Computed values

DFT (r2SCAN) gives SrNi4Cu8 (space group I4/mmm) a G of 51.9 GPa, a Young's modulus E of 137 GPa, a Poisson's ratio σ of 0.32, a volumetric mass density of 8.23 g/cc, a bulk modulus of elasticity of 128 GPa and a universal anisotropy index (5G_V/GR + KV/KR − 6) of 0.77.

DFT (r2SCAN) predicts that In2Pt2Sc (space group Pmmn, #59) has a G of 37.3 GPa, a Young's modulus E of 101 GPa, a Poisson's ratio σ of 0.36, a volumetric mass density of 11 g/cc, a bulk modulus of elasticity of 119 GPa and a universal anisotropy index (5G_V/GR + KV/KR − 6) of 0.24.

DFT (r2SCAN) gives Ca3Pd7Al2 (space group R-3m) a G of 41.9 GPa, a Young's modulus E of 111 GPa, a Poisson's ratio σ of 0.32, a volumetric mass density of 6.92 g/cc, a bulk modulus of elasticity of 103 GPa and a universal anisotropy index (5G_V/GR + KV/KR − 6) of 0.45.

DFT (r2SCAN) gives InZnPd (space group I4/mmm, #139) a G of 26.6 GPa, a Young's modulus E of 73.3 GPa, a Poisson's ratio σ of 0.38, a volumetric mass density of 9.05 g/cc, a bulk modulus of elasticity of 94.2 GPa and a universal anisotropy index (5G_V/GR + KV/KR − 6) of 1.0.